| formula | case | functional | shortest Br-O bond length between adsorbate and surface [Å] | closest H···F hydrogen-bonding contact, surface O-H as donor [Å] | largest change in Br-F bond length on adsorption [Å] |
|---|---|---|---|---|---|
| BrF3 on hydroxylated α-Al2O3(0001) with 15.3 bridging OH per nm² | not dissociated, surface concentration 0.73E14 cm-2 | r²SCAN+rVV10 | 2.20 | 1.84 | 0.092 |